When a Si dangling bond (backed by three Si) with added CH3 near the interface of SiO2 on Si0.75Ge0.25(001) strained to Si (0.8 Å into the Si0.75Ge0.25 from interface 2) is calculated with r²SCAN (remark: one site in one model; shallow levels aren't counted; a lower structure may be missing; its depth differs with its charge), the thermodynamically stable charge state for all Fermi levels in the Si₀.₇₅Ge₀.₂₅ gap is 0.00 e.